Calculated properties

According to r2SCAN+rVV10, SnLa6As4 in #63 has a band centre from the Fermi level (filled shells, Sn 5p) of -1.27 eV, an electrons per atom (filled shells, As 4s) of 1.5, a band centre from the Fermi level (filled shells, As 4s) of -10.28 eV, an electrons per atom (filled shells, As 4p) of 3.8 and a band centre from the Fermi level (filled shells, As 4p) of -2.36 eV.